DFT results

gaseous CrO2(OH)(OiPr), name: hydroxo(isopropoxo)dioxochromium by ωB97M-V//ωB97X-D3(BJ) => change in the anion's energy on relaxing from the neutral's geometry -0.78 eV
gaseous Mn(OH)(hfac), name: (hexafluoroacetylacetonato)(hydroxo)manganese by ωB97M-V//ωB97X-D3(BJ) (remark: spin-contaminated) => change in the anion's energy on relaxing from the neutral's geometry -0.46 eV